Sc4SbTe4 (C2/m), +2% uniaxial strain along [001]
functional: r2SCAN+SOC
density of states within about 0.2 eV of the Fermi level: 0.331 states/eV per atom

Ti3Nb3Pb2 (R32), on the lattice of Ti3Nb3Pt2
functional: PBEsol+SOC
density of states within about 0.2 eV of the Fermi level: 1.417 states/eV per atom

Ce4Pt3AuIn2 (Amm2)
functional: r²SCAN
density of states within about 0.2 eV of the Fermi level: 1.742 states/eV per atom

V$_{5}$MnCo$_{4}$ (P4/mmm)
functional: PBEsol
density of states within about 0.2 eV of the Fermi level: 0.984 states/eV per atom
spin polarisation near the Fermi level: 60.13 %
shear modulus (Hill average): 81.04 GPa
Young's modulus (Hill average): 217.9 GPa
elastic constant C11: 321.5 GPa
elastic constant C12: 183.9 GPa

Fe$_{3}$Ge$_{2}$ (R-3m), uud state
functional: PBEsol
density of states within about 0.2 eV of the Fermi level: 1.333 states/eV per atom

NiPtAu$_{2}$Ag$_{4}$ (Pm), (001) plane strained biaxially by +1.5%
functional: PBEsol
density of states within about 0.2 eV of the Fermi level: 0.485 states/eV per atom
energy relative to the unstrained cell: 5.450 meV/atom
mean in-plane stress, positive in tension: 3.533 GPa

HfFePd$_{6}$ (P4/mmm), (001) plane strained biaxially by -2.4%
functional: HSE12s
density of states within about 0.2 eV of the Fermi level: 0.189 states/eV per atom
spin polarisation near the Fermi level: -3.52 %
largest spin moment on one atom: 4.074 μB

TiNi$_{6}$Al (Pmm2)
functional: vdW-DF-C09
density of states within about 0.2 eV of the Fermi level: 0.858 states/eV per atom

ZrTaCrC (P-6m2)
functional: r²SCAN
density of states within about 0.2 eV of the Fermi level: 0.762 states/eV per atom
spin polarisation near the Fermi level: -4.52 %
largest spin moment on one atom: 2.100 μB

RuCoNiSi$_{6}$ (Imm2)
functional: PBEsol
density of states within about 0.2 eV of the Fermi level: 0.343 states/eV per atom

VTiNbS$_{6}$ (R3)
functional: rev-vdW-DF2
density of states within about 0.2 eV of the Fermi level: 0.559 states/eV per atom
spin polarisation near the Fermi level: 30.48 %
largest spin moment on one atom: 0.843 μB

HfTe3Se (Ama2)
functional: optB88-vdW
density of states within about 0.2 eV of the Fermi level: 0.186 states/eV per atom

PtNi$_{3}$Ge$_{4}$ (Pm)
functional: BLYP
density of states within about 0.2 eV of the Fermi level: 0.415 states/eV per atom

V$_{6}$NO (R-3)
functional: HSE06
density of states within about 0.2 eV of the Fermi level: 0.510 states/eV per atom

Re$_{2}$GaC (P6$_{3}$/mmc)
functional: HSE06
density of states within about 0.2 eV of the Fermi level: 0.523 states/eV per atom

TaCr$_{4}$Al$_{3}$ (P4/mmm)
functional: r²SCAN
density of states within about 0.2 eV of the Fermi level: 0.372 states/eV per atom
spin polarisation near the Fermi level: -58.03 %
shear modulus (Hill average): 101.1 GPa
Young's modulus (Hill average): 243.6 GPa
elastic constant C11: 232.3 GPa
elastic constant C12: 93.18 GPa

V2FeCo3 (C2)
functional: MS-B86bl
remark: doubtful
density of states within about 0.2 eV of the Fermi level: 1.006 states/eV per atom
spin polarisation near the Fermi level: -21.84 %
largest spin moment on one atom: 2.100 μB

Sr$_{2}$Cu$_{2}$Al (R-3m), (0001) plane strained biaxially by +2.4%
functional: r²SCAN
density of states within about 0.2 eV of the Fermi level: 0.646 states/eV per atom
energy relative to the unstrained cell: 11.64 meV/atom
mean in-plane stress, positive in tension: 2.507 GPa

MgIrLi2 (I4/mmm)
functional: LAK
remark: doubtful: the k-mesh, or the interpolation on it, may be too coarse
density of states within about 0.2 eV of the Fermi level: 0.483 states/eV per atom
mean Fermi velocity: 4.458 10⁵ m/s

CaPdS2O (Cmcm), on the lattice of SrPdS2O
functional: rVV10
density of states within about 0.2 eV of the Fermi level: 0.459 states/eV per atom

Y3Sb2Te (P-3m1)
functional: AM05
density of states within about 0.2 eV of the Fermi level: 0.308 states/eV per atom

Ta2ReS2Se4 (P3m1)
functional: TPSS
density of states within about 0.2 eV of the Fermi level: 0.706 states/eV per atom

Na2CdPb (Cmcm)
functional: PBEsol+D3
density of states within about 0.2 eV of the Fermi level: 0.302 states/eV per atom

W$_{4}$Mo$_{3}$ (R-3m)
functional: PBEsol
density of states within about 0.2 eV of the Fermi level: 0.512 states/eV per atom
shear modulus (Hill average): 146.3 GPa
Young's modulus (Hill average): 378.6 GPa
elastic constant C11: 493.7 GPa
elastic constant C12: 202.7 GPa
elastic constant C13: 218.0 GPa